DFT results

Mo₅TiP₂ (No. 23)
functional: r2SCAN, from the Fermi surface
mean plasma frequency: 2.36 eV

PtLaH₃ (No. 63)
functional: r2SCAN+rVV10, from the Fermi surface
mean plasma frequency: 4.67 eV

RhK₂C₂ (No. 164)
functional: r2SCAN+rVV10, from the Fermi surface
mean plasma frequency: 4.07 eV

In₂Sr (No. 74)
functional: r2SCAN, from the Fermi surface
mean plasma frequency: 2.95 eV

RuY₃I₃ (No. 11)
functional: r2SCAN+rVV10, from the Fermi surface
mean plasma frequency: 0.84 eV

Y₃Si₃F₂ (No. 63)
functional: r2SCAN+rVV10, from the Fermi surface
mean plasma frequency: 2.63 eV

Nb₂PTe₂ (No. 166)
functional: r2SCAN+rVV10, from the Fermi surface
mean plasma frequency: 3.45 eV

AlW₂Sc₂C₂N (No. 194)
functional: r2SCAN, from the Fermi surface
mean plasma frequency: 1.44 eV